DFT results

hybrid DFT (HSE06) predicts that a defect pair of a B dopant on a Si site and a C dopant on a N site (B_Si–C_N) in β-silicon nitride (charge -1, spin 1/2, on the N site with 3 Si at a mean 1.73 Å, about Cs symmetry, nucleus: C with 1 B at 1.64 Å and 2 Si at 1.82 Å, part of the defect and with the most spin) has an A_iso(¹³C) of 65.2 MHz, a dipolar part of the ¹³C hyperfine interaction, (A∥ − A_iso)/2 of 66.6 MHz, a site spin magnetisation (Voronoi-cell integration) of 0.740 electrons, a net s-electron spin within the atom's projector augmented-wave sphere of 0.022 electrons and an atomic p spin population ρ_p (PAW sphere) of 0.371 electrons.

scalar-relativistic r2SCAN predicts that an isolated system of one neutral hydrogen atom and one neutral tin atom (lowest electronic state found, head-on collision, by centre-of-mass energy) (remark: not checked against measurements) has a classical turning point at 1 eV of 1.234 Å, a classical turning point at 3 eV of 1.151 Å, a classical turning point at 10 eV of 0.982 Å, a classical turning point at 30 eV of 0.766 Å, a classical turning point at 100 eV of 0.527 Å and a classical turning point at 300 eV of 0.3547 Å.

r2SCAN ΔSCF predicts that an In atom (neighbours O at 2.06, 2.09, 2.25 and 2.49 Å; H at 1.82 Å; nearest metal Zn at 3.28 Å; 1.82 Å from the defect) at interstitial H (charge -1; as H on metal; nearest metals In at 1.8 Å, In at 2.0 Å, Ga at 2.8 Å, Zn at 3.3 Å and Zn at 3.4 Å) in amorphous In-Ga-Zn-O (In:Ga:Zn = 4:2:3) (remark: not checked against measurements; a learned potential made the glass; usually not the lowest form at this charge; includes a lasting rearrangement of the glass; without the cell's charged background, about 0.2 eV higher per unit of positive charge) has an indium 3d core-level binding energy minus its mean value in the film without defects of 0.23 eV.

LDA on PBEsol geometries gives Os randomly substituted for Si in osmium monosilicide (OsSi) (space group #221) (6.1 per 100 lattice sites, or 12% of the Si sites) (remark: run without spin, though such a defect may be magnetic) a Fermi-level DOS per atom of 0.33 states/(eV atom).